r2SCAN meta-GGA run on Ti2Ta2C2Sb [P63/mmc] finished: shear modulus = 93 GPa, Young's modulus = 240 GPa
r2SCAN meta-GGA run on cadmium zinc sulfide (Cd4Zn4S7) [F-43m] finished: net magnetic moment = 0.00 μB per atom
r2SCAN meta-GGA run on K3GeTe3 [C2/c] finished: electronic permittivity by r2SCAN = 5.22
HSE06 hybrid DFT run on barium strontium beryllium nitride (BaSrBe4N4) [P4/nbm] finished: computed least direct gap = 2.66 eV, computed band gap with spin-orbit coupling = 2.65 eV, density = 4.20 g/cm³, energy above competing phases = 0 meV/atom
r2SCAN meta-GGA run on hafnium niobium nitride (Hf2NbN3) [Cmcm] finished: volume = 11.3 Å³ per atom
r2SCAN meta-GGA run on PdAsTe [P213] finished: density = 7.94 g/cm³, energy above competing phases = 32 meV/atom, cohesive energy = 3.38 eV/atom, states at Fermi level = 0.51 per eV per atom
r2SCAN meta-GGA run on KZn4P3 [Cmcm] finished: shear modulus = 37 GPa, Young's modulus = 92 GPa
r²SCAN+rVV10 run on sodium hafnate [C2/m] finished: volume = 12.1 Å³ per atom
HSE06 hybrid DFT run on calcium bismuth oxide (CaBi2O4) [I4/mmm] finished: computed least direct gap = 1.89 eV
r²SCAN+rVV10 run on CaNi intermetallic [P63/mmc] finished: formation energy = -0.08 eV per atom
r2SCAN meta-GGA run on Be7Al2C2N4 [R-3c] finished: volume = 7.8 Å³ per atom
HSE06 hybrid DFT run on BeMgCsClF4 [F-43m] finished: net magnetic moment = 0.00 μB per atom
r2SCAN meta-GGA run on ZnZr2N3 [R3m] finished: formation energy = -1.35 eV per atom
DFT-LDA run on cubic nickel diphosphide, H_{i} center finished: binding energy of one added H atom = -0.71 eV, volume that one added H atom takes up = 3.5 Å³, change of the cell's net moment with one H atom added = 0.00 μB
r²SCAN+rVV10 run on Mo2W3Mg4N10H2 [P63/mmc] finished: energy above competing phases = 0 meV/atom, cohesive energy = 5.63 eV/atom
r²SCAN+rVV10 run on half-Heusler NiScSb finished: formation energy = -0.99 eV per atom
HSE06 hybrid DFT run on CuTbTeS [P21/c] (remark: 4f moments left out) finished: net magnetic moment = 0.00 μB per atom
r2SCAN meta-GGA run on GaBe2PN4 [Pmn21] finished: net magnetic moment = 0.00 μB per atom
r2SCAN meta-GGA run on FeAl [Imma], (112) surface finished: work function = 4.59 eV
r2SCAN meta-GGA run on NaTi2(PO4)3 [R-3c] finished: density = 2.93 g/cm³, energy above competing phases = -35 meV/atom, cohesive energy = 5.82 eV/atom
r2SCAN meta-GGA run on hafnium(IV) nitride [Pnma] finished: density = 11.60 g/cm³, energy above competing phases = -85 meV/atom, cohesive energy = 7.34 eV/atom [expt.: Hf3N4 (cubic (c-Hf3N4), I-43d): density 13.06 g/cm³]
r²SCAN+rVV10 run on thallium(III) phosphate [Cmcm], (011) face finished: surface energy = 0.87 J/m²
r²SCANh run on RbMoS2 [P21/m] finished: net magnetic moment = 0.00 μB per atom
r2SCAN meta-GGA run on lead nickel sulfide (Pb15NiS32) [I4], (103) face, spin-restricted finished: surface energy = 0.35 J/m²
r2SCAN meta-GGA run on vanadium pentoxide [P4mm], (210) face finished: surface energy = 0.61 J/m²
evGW0 run on strontium calcium sulfide (SrCaS2) [P4/mmm] finished: computed band gap = 4.67 eV
r2SCAN meta-GGA run on Mo7Na5Si4N18 [P3m1] (remark: the magnetic order is undecided) finished: net magnetic moment = 0.04 μB per atom
r²SCAN+rVV10 run on CdIn2SnP4 [I-42m] finished: volume = 25.4 Å³ per atom
DFT (PBEsol) run on tantalum cobalt silicide (TaCoSi) [Pnma], (012) face, spin-restricted finished: work function = 4.44 eV
HSE06 hybrid DFT run on In4SnSe2S6 [Pmma] finished: computed band gap = 1.57 eV
r2SCAN meta-GGA run on NbZrSrBaO6 [P3] finished: formation energy = -3.34 eV per atom
r2SCAN meta-GGA run on Ir2Ga intermetallic [Pmma] finished: density = 17.84 g/cm³, energy above competing phases = 42 meV/atom, cohesive energy = 5.95 eV/atom, states at Fermi level = 0.52 per eV per atom